Simulation summary

Within r²SCAN+rVV10, the reaction [CH2O3S]H* + RuO4 → [CH2O3S]ORuO2(OH)* at a full inhibitor layer of methanesulfonic acid (bound by MeSO3H + OH* → CH3SO3* + H2O; 3.4 per nm²), less one molecule per cell, on amorphous SiO2 with 4.1 OH per 100 Å² of surface (1.45 nm² cell) (remark: not checked against measurements; one patch of a glass that a learned potential made; the slab has a lower form) is found to have an energy of the adsorbed products relative to the separated reactants of -0.83 eV.
Within rev-vdW-DF2, CH3CH2CH adsorbed on Ru(0001) is found to have a d(C_ads–Ru_surf), shortest of 2.08 Å, a d(H_ads–Ru_surf), shortest of 1.75 Å, a maximum C–H bond distance in the adsorbate of 1.26 Å and a C–C bond distance in the adsorbate of 1.53 Å.
A Zn atom (bonded to 3 O; 3.60 Å from the defect) at interstitial H (charge -1; as a hydroxyl; nearest metals In at 2.6 Å, Zn at 2.7 Å, In at 2.7 Å, In at 2.7 Å and In at 2.8 Å) in amorphous In-Ga-Zn-O (In:Ga:Zn = 2:1:2) was studied in LAK on r²SCAN geometries (remark: such values missed their lab check; a learned potential made the glass; it may ionize in a larger cell; metals trap two of the electrons, and in HSE06 such forms are almost never as stable as charge +1; includes a lasting rearrangement of the glass), where its ⁶⁷Zn quadrupolar coupling constant C_Q equals 55.8 MHz.
Within B2GP-PLYP-D3(BJ)//ωB97X-D3(BJ), the gas-phase dissociation thiophene → C4H3S (SMILES [c]1ccsc1) + H (remark: not checked against measurements) is found to have a bond dissociation energy at 0 K of 4.90 eV.
Within HSE06 on r²SCAN geometries, a Zn atom (neighbours O at 1.88, 1.91 and 1.96 Å; H at 1.57 Å; nearest metal Ga at 2.86 Å; 1.57 Å from the defect) at interstitial H (charge 0; as H on metal; nearest metals Zn at 1.6 Å, Ga at 3.5 Å, Ga at 4.1 Å, Ga at 4.2 Å and In at 4.4 Å) in low-density amorphous structure of InGaZnO4 at 4.75 grams per cubic centimetre (remark: a learned potential made the glass; the isotropic part lacks core polarization; this form is never the stable one in HSE06) is found to have an isotropic HFCC of ⁶⁷Zn of -74.0 MHz, a principal ⁶⁷Zn hyperfine coupling constant of smallest magnitude of -47.0 MHz, an intermediate-magnitude ⁶⁷Zn A-tensor principal component of -69.0 MHz and a ⁶⁷Zn hyperfine principal value (largest in magnitude) of -107 MHz.
Within transition-state theory with Eckart tunneling on ωB97M-V//ωB97X-D3(BJ), the reaction of NbF5 with HCOOH to form Nb(HCOO)F4 and HF in the gas phase (remark: this method missed its lab check on rates; overstated, as the saddle lies below the reactants) is found to have a log₁₀ of the second-order rate constant (cm³ molecule⁻¹ s⁻¹) in the infinite-pressure limit at 100 °C of -14.8, a log₁₀ of the second-order rate constant (cm³ molecule⁻¹ s⁻¹) in the infinite-pressure limit at 200 °C of -14.7, a log₁₀ of the second-order rate constant (cm³ molecule⁻¹ s⁻¹) in the infinite-pressure limit at 300 °C of -14.7 and a log₁₀ of the second-order rate constant (cm³ molecule⁻¹ s⁻¹) in the infinite-pressure limit at 400 °C of -14.6.
a vacancy of Se beside a vacancy of Se across the layer in free-standing monolayer 2H-MoSe2 was studied in HSE (remark: not checked against measurements), where its E^f[X^0] with μ_Se fixed at bulk elemental Se equals 5.39 eV, its ΔE_f, neutral charge state, Mo-rich conditions equals 3.08 eV and its ΔE_f, neutral charge state, Se-rich conditions equals 5.39 eV.
Within CCSD(T)//ωB97X-D3(BJ), the gas-phase dissociation EtSH → CH3CHSH + H (parent molecule: ethanethiol) (remark: not checked against measurements) is found to have a bond dissociation energy at 0 K of 3.97 eV.
Within PBEsol ΔSCF on r²SCAN+rVV10 geometries, a C atom (bonded to 3 H and C; one of 2 alike) of intact adsorbed iPrOH on clean (-111) face of HfO2 in the monoclinic phase (coverage 0.76 per nm²) (remark: not checked against measurements) is found to have a core-level C 1s binding-energy shift (relative to C bonded to 3 H and C in gaseous iPrOH) of -0.25 eV.
Within ωB97M-V//PBE0-D3(BJ), the gas-phase reaction Be(NEtMe)2 → Be(NHMe)(NEtMe) + C2H4 (remark: not checked against measurements) is found to have a heat of reaction at 298 K (ΔH, negative if exothermic) of 81.9 kJ mol⁻¹, a Gibbs free energy of reaction at 298 K and 1 bar of 30 kJ mol⁻¹, a Gibbs free energy of reaction at 500 K and 1 bar of -7 kJ mol⁻¹ and a Gibbs free energy of reaction at 700 K and 1 bar of -43 kJ mol⁻¹.
Within transition-state theory on r²SCAN+rVV10, tetrakis(tert-butoxo)hafnium adsorbed on a full inhibitor layer of pyridine (bound by pyridine → C5H4N* + ½ H2; 4.7 per nm²), less one molecule per cell, on bare W(110) (1.48 nm² cell, gas at 10 Pa) (remark: not checked against measurements; with estimated vibrations) is found to have a log10 θ_mol,eq (fractional, non-reactive) at 250 °C of -4.4.
H migration by the interstitial mechanism in Ir (Fm-3m) (no tunneling) was studied in PBEsol + harmonic transition-state theory on rescaled r²SCAN geometries and vibrations (remark: the same calculation in r2SCAN missed its lab check on activation energies), where its log₁₀[D(100 °C)/(m² s⁻¹)] equals -14.2, its log₁₀[D(400 °C)/(m² s⁻¹)] equals -10.9, its log₁₀[D(800 °C)/(m² s⁻¹)] equals -9.4, its diffusion activation energy Q (from the slope of the Arrhenius plot at 400 °C) equals 0.54 eV and its log10 of the diffusion pre-exponential factor D_0 (m²/s) at 400 °C equals -6.8.
a shorted FeCAP made of (001)-oriented Pca21 Hf0.5Zr0.5O2 and Mo(110) electrodes (8 cation planes thick, ordered alloy, bcc Mo strained to fit the film, abrupt single-domain model, polarization counted from cubic fluorite, with W in place of all the outermost cations and 1 O added for each outermost cation at its top interface, polarized away from the top interface) was studied in PBEsol on r²SCAN+rVV10 geometries (remark: not checked against measurements; the film became distorted at an interface), where its shift in the top-electrode electron injection barrier, referenced to the stoichiometric interface equals 0.54 eV.
Within LAK on r²SCAN geometries, Ga-doped Ge (Fd-3m, 3.4×10²⁰ cm⁻³, 0.781 at.% substitutional Ga) (periodic array of neutral dopants, at the undoped r2SCAN lattice, no spin-orbit coupling, conduction band edge taken at L) (remark: not checked against measurements) is found to have an E(lowest split CBM level, doped) − E_CBM(undoped) of 0.021 eV, a Bloch spectral weight of the lowest-lying level of the split CB edge of 89 %, a doping-induced shift of the second-lowest level of the split conduction band edge of 0.087 eV and a spectral weight of the second-lowest sublevel of the split CBM of 10 %.
Within PBEsol + transition-state theory with r²SCAN vibrations, orthorhombic titanium disilicide (Cmcm, #63) (stoichiometric crystal) (remark: the same calculation in r2SCAN missed its lab check on diffusion in compounds; leaves out a mechanism that could be faster; a lower path may exist) is found to have an E_a of the net-transport (non-tracer) diffusivity of Ti along a at 300 °C of 4.37 eV, a log10 of the mass-transport (non-tracer) diffusion coefficient of Ti along the a axis in cm²/s at 100 °C of -58.4, a log10 of the mass-transport (non-tracer) diffusion coefficient of Ti along the a axis in cm²/s at 300 °C of -37.8 and a log10 of the mass-transport (non-tracer) diffusion coefficient of Ti along the a axis in cm²/s at 400 °C of -32.1.
Within scalar-relativistic CCSD(T), a free pair of neutral copper and rubidium atoms (lowest electronic state found, head-on collision, by centre-of-mass energy) (remark: not checked against measurements) is found to have an internuclear separation at closest approach for E = 1000 eV of 0.595 Å and an internuclear separation at closest approach for E = 3000 eV of 0.4132 Å.
the reaction CHNH* → CNH* + H* on Ni-terminated δ-Ni2Si(100) (axes b < a < c) was studied in harmonic transition-state theory on r²SCAN+rVV10//rev-vdW-DF2 (remark: the same calculation in rev-vdW-DF2 missed its lab check on barriers), where its lg(k_fwd/s⁻¹) at 200 °C equals 4.5, its lg(k_fwd/s⁻¹) at 300 °C equals 6.2, its lg(k_fwd/s⁻¹) at 400 °C equals 7.5 and its log10(k_rev/s⁻¹) at 300 °C, per site at unit coverages equals 6.6.
The initial uptake of bis(ethylcyclopentadienyl)ruthenium after the inhibitor acetic acid (100 Pa; a layer with a one-molecule gap in each cell wherever it stays, which leaves SiOCH with none) on TiN(111), with a full layer of O in the places of the next N, and H on one O in three versus methylated amorphous SiO2 (a model of SiOCH), with 2.8 Si-CH3 and 1.4 OH per nm² (precursor at 10 Pa) was studied in transition-state theory on optB88-vdW//r²SCAN+rVV10 (no better than guessing on published processes) (remark: r2SCAN+rVV10 missed its lab check on sticking probabilities; first steps on ideal surfaces, not a film's selectivity; one patch of a glass that a learned potential made; the slab may have a lower form; this approach missed its lab check on selectivity; uptake on SiOCH may be too high; uptake on oxidised TiN is rough), where its log₁₀(r(oxidised TiN)/r(SiOCH)), T = 250 °C equals 3.9 and its log₁₀(r(oxidised TiN)/r(SiOCH)), T = 350 °C equals 2.5.
A Zn atom (bonded to 4 O; 3.30 Å from the defect) at an O vacancy (charge +2; the missing O was bonded to 3 In; nearest metals In at 1.9 Å, In at 2.1 Å, In at 2.6 Å, Zn at 2.9 Å and Zn at 3.3 Å) in amorphous In-Zn oxide (In:Zn = 1:1) was studied in LAK on r²SCAN geometries (remark: such values missed their lab check; a learned potential made the glass; the sign means little, as η is near 1), where its ⁶⁷Zn quadrupolar coupling constant C_Q equals 15.9 MHz.
A free-standing 1.19 nm thick (111) film of cubic gold (Fm-3m, #225) (5 atomic layers) was studied in r²SCAN, where its electronic density of states at the Fermi energy, N(E_F) equals 0.292 states/(eV atom).
Mo(NH2)Br3* → Mo(HBr)(NH)Br2* on the Mo/N-terminated β-Mo2N(001) surface was studied in harmonic transition-state theory on r²SCAN+rVV10//rev-vdW-DF2 (remark: the same calculation in rev-vdW-DF2 missed its lab check on barriers; may include the slab's own magnetism), where its lg(k_fwd/s⁻¹) at 200 °C equals -20.4, its lg(k_fwd/s⁻¹) at 300 °C equals -14.3 and its lg(k_fwd/s⁻¹) at 400 °C equals -10.1.
SiIN(CH3)2 bound to the Si-terminated (210) face of HfSi (unit cell with b < c < a) was studied in rev-vdW-DF2 (remark: some starts fell apart, so it may be short-lived), where its internal Si-I bond length of the adsorbate equals 2.76 Å.
The reaction Ga(CH3)3(g) → Ga(CH3)2* + CH3* (dissociative adsorption; Ga(CH3)2 goes to the N atom and CH3 to the In atom) at two bonded surface atoms (bare In and bare N) on clean InN(10-10) surface (1.61 nm² cell) was studied in RPBE//r²SCAN+rVV10 (remark: not checked against measurements), where its E_ads before reaction (negative = bound) equals -0.43 eV and its E_rxn (product vs. separated reactants) equals -1.30 eV.
Interstitial Ta in diamond cubic Si (Fd-3m) (charge 0, spin 1/2, about C3v symmetry, nucleus: Si with 4 Si at 2.35 to 2.48 Å and 1 Ta at 2.73 Å, 2.73 Å from the atom with the most spin, mean of 3 alike) was studied in r²SCAN on HSE06 geometries (remark: sensitive to the k-mesh), where its net spin within the atom's Voronoi cell equals 0.074 electrons.
wz-AlN:Zn,Ti with 8.33% Zn and 8.33% Ti as percentages of all cation sites ((0001) film at +3% biaxial strain, one quasi-random Al40Zn4Ti4N48 cell) was studied in r²SCAN+rVV10, where its volume per cation site equals 22.03 Å3, its c/a ratio equals 1.508, its mean wurtzite internal parameter u equals 0.3941 and its mean biaxial stress (tension positive) equals 11.5 GPa.
The reaction SiMe3(NMe2) → SiMe3* + NMe2* (SiMe3(NMe2) = (dimethylamino)trimethylsilane) on amorphous Al2O3 with 7.2 OH per 100 Å² of surface (1.11 nm² cell) was studied in r²SCAN+rVV10 (remark: one patch of a glass that a learned potential made; the slab has a lower form), where its length of the new Si-O bond in the product equals 1.78 Å and its length of the new N-Al bond in the product equals 1.82 Å.
Cu at an interstitial site in wurtzite gallium mononitride (P6_3mc, #186) (charge +1, no free-carrier scattering, averaged over directions) was studied in r²SCAN + T-matrix and Boltzmann transport (remark: this method missed its lab check on dopants that give free carriers; the defect's scattering is probably a little low), where its lattice thermal conductivity κ_L (300 K, 1e17 defects/cm³) equals 240 W/(m·K), its lattice thermal conductivity at 300 K for a defect concentration of 1 × 10¹⁸ cm⁻³ equals 234 W/(m·K), its lattice thermal conductivity at 300 K for a defect concentration of 1 × 10¹⁹ cm⁻³ equals 199 W/(m·K), its κ_L at 300 K with 1 × 10²⁰ defects/cm³ equals 108 W/(m·K) and its lattice part of the thermal conductivity at 300 K with 1 × 10²¹ defects per cm³ equals 41.8 W/(m·K).
two H trapped at one O vacancy in amorphous In–Ga–Zn–O with an In:Ga:Zn cation ratio of 1:1:4 was studied in HSE06 (relaxed in HSE06) (remark: a learned potential made the glass; not checked against measurements; the RPA puts such levels lower in energy), where its transition energy E(+2/0), standard deviation over sites equals 0.22 eV and its standard deviation of the (+2/0) charge transition level over sites, after any downhill hop in each charge state equals 0.23 eV.
a shorted FeCAP made of (001)-oriented Pca21 Hf0.5Zr0.5O2 and (100)-oriented, oxygen-terminated RuO2 electrodes (8 cation planes thick, ordered alloy, rutile RuO2 strained to fit the film, abrupt single-domain model, polarization counted from cubic fluorite) was studied in r²SCAN+rVV10 (remark: this method missed its lab check; sensitive to spin; includes any change in the interface's bonding), where its change in electron Schottky barrier height on polarization reversal (P away from minus toward the electrode) equals 1.61 eV, its change in electron Schottky barrier height on polarization reversal, scaled to a thick film (P away from minus toward the electrode) equals 2.89 eV and its effective screening length of the metal–ferroelectric interface equals 0.233 Å.
Within r²SCAN+rVV10, Al0.75Sc0.25N (wurtzite), O content 6.25% of anion sites, compensating cation vacancies 2.08% of cation sites ((0001) film at -2% biaxial strain, one quasi-random Al35Sc12N45O3 cell, single domain) (remark: this method missed its lab check) is found to have an out-of-plane d33,f of a substrate-clamped film of 5.23 pm/V.
HfI4 adsorbed on a full inhibitor layer of acetylacetone (enol) (bound by Hacac + NH2* → C5H7O2* + NH3; 3.4 per nm²), less one molecule per cell, on amorphous Si3N4 with 4.3 NH2 and 4.3 NH per 100 Å² of surface (1.16 nm² cell) was studied in optB88-vdW//r²SCAN+rVV10 (remark: not checked against measurements; one patch of a glass that a learned potential made; the slab has a lower form), where its energy of molecular adsorption, with negative values meaning bound equals -1.67 eV.
Within HSE06-D3(BJ)//r²SCAN+rVV10, the reaction SiH3Cl(g) → SiH3* + Cl* (dissociative adsorption) at two neighbouring top atoms (bare C and bare C) on otherwise H-passivated 4H-SiC(000-1) (0.98 nm² cell) (remark: r2SCAN+rVV10 missed its lab check on barriers; a spin crossing wasn't calculated; its electronic state is in doubt) is found to have an E_a from the adsorbed state of 0.56 eV, a transition state energy with respect to the isolated reactants of 0.10 eV, a reverse activation energy of 3.28 eV and an energetic span of the reaction path (largest rise from any state to a later one) of 0.56 eV.